compound  space group  system  theory  remark  result
β-Ga2O3  C2/m  Be on Ga's site next to C on O's site, charge 0, spin 1/2, on the Ga site with 4 O at a mean 1.84 Å and the O site with 3 Ga at a mean 1.87 Å, about C1 symmetry, nucleus: O with 1 Be at 1.67 Å and 3 Ga at 2.00 to 2.09 Å, 2.8 Å from the atom with the most spin  r²SCAN on HSE06 geometries  this charge is never the stable one  e²qQ/h for ¹⁷O -0.66 MHz; integrated spin magnetization in the atom's Voronoi volume 0.027 electrons
monoclinic hafnium(IV) oxide  P2₁/c  N–Nb complex (Nᵢ–Nb_Hf), charge -1, spin 1/2, about C1 symmetry, nucleus: O with 1 N at 1.43 Å, 1 Nb at 2.00 Å and 3 Hf at 2.44 to 2.86 Å, part of the defect, 2.0 Å from the atom with the most spin  r²SCAN on HSE06 geometries  this charge is never the stable one  e²qQ/h for ¹⁷O -11.6 MHz; integrated spin magnetization in the atom's Voronoi volume -0.007 electrons
magnesium monoxide  -  Na–Li complex (Na_Mg–Li_Mg), charge 0, spin 1, about C2v symmetry, nucleus: O with 5 Mg at 2.07 to 2.13 Å and 1 Li at 2.11 Å, 3.02 Å from the atom with the most spin, mean of 2 alike  r²SCAN on HSE06 geometries  HSE06, which gave the structure, may spread the hole too far  e²qQ/h for ¹⁷O -1.57 MHz; integrated spin magnetization in the atom's Voronoi volume 0.110 electrons
hafnon (hafnium(IV) silicate)  -  Y–P complex (Y_Hf–P_Si), charge -1, spin 1/2, about C1 symmetry, nucleus: O with 1 P at 1.61 Å and 2 Hf at 2.19 to 2.30 Å, 1.61 Å from the atom with the most spin  r²SCAN on HSE06 geometries  this charge is never the stable one  e²qQ/h for ¹⁷O -5.66 MHz; integrated spin magnetization in the atom's Voronoi volume 0.035 electrons
ordered Hf₀.₅Zr₀.₅O₂  Pc  vacancy–La complex (Va_O–La_Hf), polar orthorhombic phase, Hf and Zr in alternate (001) planes, charge 0, spin 1/2, on the O site with 2 Hf and 1 Zr at a mean 2.11 Å, about C1 symmetry, nucleus: O with 1 Hf at 2.10 Å, 2 Zr at 2.13 to 2.26 Å and 1 La at 2.49 Å, 5.95 Å from the atom with the most spin  PBEsol on HSE06 geometries  the sign means little, as η is near 1  e²qQ/h for ¹⁷O -1.26 MHz
α-aluminum(III) oxide  R3̄c  vacancy–Ca complex (Va_O–Ca_Al), charge 0, spin 1/2, about C1 symmetry, nucleus: O with 4 Al at 1.91 to 1.97 Å, 4.22 Å from the atom with the most spin  r²SCAN on HSE06 geometries  -  e²qQ/h for ¹⁷O 2.83 MHz; integrated spin magnetization in the atom's Voronoi volume 0.033 electrons
monoclinic zirconium(IV) oxide  -  N–Mg complex (N_O–Mg_Zr), charge +2, spin 1/2, on the O site with 3 Zr at a mean 2.09 Å, about C1 symmetry, nucleus: O with 1 N at 1.31 Å and 2 Zr at 2.17 to 2.47 Å, 1.31 Å from the atom with the most spin  r²SCAN on HSE06 geometries  -  e²qQ/h for ¹⁷O -11.3 MHz; integrated spin magnetization in the atom's Voronoi volume 0.211 electrons
c-diindium trioxide  -  vacancy–Hf complex (Va_In–Hf_In), charge -1, spin 1/2, on the In site with 6 O at a mean 2.18 Å and the In site with 6 O at a mean 2.19 Å, about C1 symmetry, nucleus: O with 3 In at 2.16 to 2.30 Å, with the most spin  r²SCAN on HSE06 geometries  this charge is never the stable one  e²qQ/h for ¹⁷O -12.3 MHz; integrated spin magnetization in the atom's Voronoi volume 0.788 electrons